Crystal; Symmetry; Functional; Calculated band gap [eV]; lab value
VPtAl2; P4/mmm; GGA-PBEsol; 0.00; -
CsPbBr2Cl; Cmc21; HSE; 3.72; CsPbBr2Cl (phase not stated): band gap 2.57 eV (polycrystal)